| crystal | space group | theory | remark | highest optical phonon frequency at Γ [cm-1] |
|---|---|---|---|---|
| Li$_2$CuCl$_3$ | P$\bar{3}$m1, #164 | PET-OMat-S (machine-learned potential) | without LO-TO splitting | 380 |